- Ru3Ga (P63/mmc), (0001) surface, 4.3 Å film: LDA (remark: doubtful: it includes the strain energy of another functional's geometry) E_surf 2.09 J/m²
- GeSi4C(010) surface (Imm2, orthorhombic), d_slab = 3.7 Å: r2SCAN (remark: doubtful: it includes the strain energy of another functional's geometry) E_surf 1.17 J/m²
- TaAs2(100) surface (C2/m, monoclinic), d_slab = 12.2 Å: r2SCAN E_surf 1.62 J/m²
- InGa2PSb2(010) surface (Imm2, orthorhombic), d_slab = 8.6 Å: PET-OMat-S (machine-learned potential) E_surf 0.46 J/m²
- In4GaSb5(11-20) surface (R3m, rhombohedral), d_slab = 6.8 Å: PET-OMAD-S (machine-learned potential) E_surf 0.44 J/m²
- B1 BaSe(001) surface, d_slab = 13.1 Å: WC (remark: doubtful: it includes the strain energy of another functional's geometry) E_surf 0.32 J/m²
- zinc-blende AlAs (F-43m), (110) surface, 4.0 Å film: revPBE+D3(BJ) E_surf 0.96 J/m²
- Li3Al2(0001) surface (R-3m, rhombohedral), d_slab = 9.4 Å: PET-OMat-S (machine-learned potential) E_surf 1.80 J/m²
- MgCdSe2(110) surface (Pmn21, orthorhombic), d_slab = 7.6 Å: PBEsol+D3(BJ) (remark: doubtful: it includes the strain energy of another functional's geometry) E_surf 1.01 J/m²
- RuCoAl2(110) surface (P4/mmm, tetragonal), d_slab = 6.2 Å: LDA (remark: doubtful: it includes the strain energy of another functional's geometry) E_surf 2.67 J/m²
- Ga2Ta3(100) surface (P4/mbm, tetragonal), d_slab = 13.7 Å: RPBE (remark: doubtful: it includes the strain energy of another functional's geometry) E_surf 2.38 J/m²
- Al2CS (R3m), (11-20) surface, 5.2 Å film: PBE E_surf 1.30 J/m²
- layered LiCoO2 (R-3m), (11-20) surface, 5.6 Å film: PBEsol E_surf 2.28 J/m²
- CaZn2Sb2(11-20) surface (P-3m1, trigonal), d_slab = 8.7 Å: LDA E_surf 0.62 J/m²
- FeB-type ZrSi(100) surface, d_slab = 10.4 Å: PET-MAD-S 1.6 (machine-learned potential) E_surf 2.55 J/m²
- SrCu2Sb2 (P4/nmm), (110) surface, 4.5 Å film: WC (remark: doubtful: it includes the strain energy of another functional's geometry) E_surf 0.76 J/m²